Calculated properties

- gaseous [V(NHMe)4]2: PBE0-D3(BJ) (remark: a ground state's spin is unsure) min. d(V-N) (central atom–ligand) 1.858 Å, r_max(V–N), central atom to ligand 2.223 Å, intrinsic atomic orbital partial charge on the central vanadium 1.33 e, net atomic charge of the central vanadium atom by Bader partitioning 1.99 e, d(M···M), M = central atom 3.201 Å